Task: estimate the PBEsol+D3 result for Cs2InBiI6 in R-3.
Answer: calculated lowest direct bandgap 0.888 eV